Calculated properties

| crystal | space group | theory | remark | result |
|---|---|---|---|---|
| Al1 Co4 Mo1 | F-43m, #216 | EAM (force field) | - | polycrystalline shear modulus in the Voigt-Reuss-Hill approximation 59.40 GPa; aggregate Young's modulus Y (VRH) 156.5 GPa; elastic modulus C11 203.4 GPa; elastic modulus C12 112.2 GPa; elastic modulus C44 70.88 GPa; Hill-averaged Poisson ratio 0.317 |
| S1 Se3 W2 | Pm, #6 | PET-OMAD-S (machine-learned potential) | doubtful: it includes the strain energy of another functional's geometry | E − E(Cm ordering) 1.606 meV/atom |